Y2InGa9N12 (P1)
functional: PET-OMat-S (machine-learned potential)
formation energy: -0.6 eV/atom